Computed values

According to r²SCAN, PtNi3Y4 in Pm has a color coordinate L* of 80, a CIELAB a* of 0.00, a CIELAB b* of 1 and a chroma C* of 1.
At the r²SCAN level, Y3IrPtAl2Sn2 in Amm2 shows a color coordinate L* of 74, a CIELAB a* of -3, a CIELAB b* of 3 and a chroma C* of 4.